Compound & Symmetry & Case & Method & Remark & Result & measured \\
\hline
cubic MnPtSb & F-43m & point defect Zn(Pt), 25% Zn & WC & - & mean density of states in a window of roughly ±0.4 eV centred on EF 0.288 states/eV per atom; electron spin polarization in an energy window around EF 23.83 %; total spin magnetic moment of the cell 17.95 Bohr magnetons; largest local spin magnetic moment μ_spin 4.288 Bohr magnetons & - \\
orthorhombic NbMoV2S8 & Pmmm & - & PBE & - & a-axis length 3.250 angstrom; cell parameter along the b axis 8.259 angstrom; unit-cell parameter c 8.331 angstrom; mass density 4.064 g/cc; mean nearest-neighbour (NN) spacing 2.351 angstrom; mean nearest-neighbour (NN) distance of vanadium for a coordination number of 6 2.363 angstrom & - \\
galena (PbS) & Fm-3m & (001) surface, 12.1 Å film & PBE & - & ionization potential (IP) 4.51 eV & PbS (Fm-3m): ionisation energy 5 eV (photoemission threshold) \\
monoclinic ordered Sn0.5Si0.5O2 & Pc & neutral point defect V(O) (site 2 of 4), 24-atom cell & r2SCAN & - & maximum change in position of a host atom 0.595 angstrom & - \\
rhombohedral PbMnI4 & R-3m & - & LDA & - & largest local spin magnetic moment μ_spin 4.766 Bohr magnetons & - \\
monoclinic Sn4Ge3Si5 & Cm & neutral point defect Ge(Si) (site 2 of 5), 36-atom cell & LDA & doubtful & calculated energy of the lowest unoccupied state relative to the highest occupied state 0.117 eV & - \\
Si2SnGe & P-4m2 & - & GFN1-xTB (tight binding) & - & K0 74 GPa & - \\
trigonal Na6SO5 & P3 & - & PBEsol & - & shear modulus (VRH average) 14.30 GPa; modulus of elasticity (Hill average) 38.68 GPa; highest Γ-point phonon frequency of the simulation cell 859.9 1/cm; formation energy referenced to the P-62m phases of NaO and NaS 3.063 meV per atom; VRH Poisson's ratio 0.352; aggregate compressional wave velocity VP 5.022 km/s & - \\
trigonal TiNi2Al3 & P-3m1 & (10-10) face, 7.2 Å film & PBE & - & mean density of states in a window of roughly ±0.2 eV centred on EF 0.886 states/eV per atom & - \\
rhombohedral Sr2Ir3O8 & R-3m & - & PBE & doubtful: the average over energy may be far from the value at the Fermi level itself, and can even change the other way & mean density of states in a window of roughly ±0.4 eV centred on EF 0.457 states/eV per atom & - \\
hexagonal CeNiAs & P63/mmc & neutral point defect V(Ce), 24-atom cell & PBEsol & - & total spin magnetic moment of the cell 3.538 Bohr magnetons; largest local spin magnetic moment μ_spin 0.467 Bohr magnetons & - \\
tetragonal SrAl4 & I4/mmm & (100) face, 13.2 Å film & r2SCAN & - & specific surface energy 0.84 J m-2 & - \\
tetragonal WMo5 & P4/mmm & neutral point defect V(Mo) (site 2 of 3), 24-atom cell, Mo-rich & PBEsol & - & E_form 3.26 eV & - \\
Pb3S2Se & P-3m1 & - & LDA & doubtful & electron effective mass m* 0.12 m_0 & - \\
orthorhombic Ag2CuSn & Pmmn & - & PET-OMat-S (machine-learned potential) & - & E_form 0.04 eV atom⁻¹ & - \\
GdRuPdSi2 & I-4m2 & neutral Si-on-Pd antisite, 25-atom cell, from the pure elements & PBE & - & E_form 1.85 eV & - \\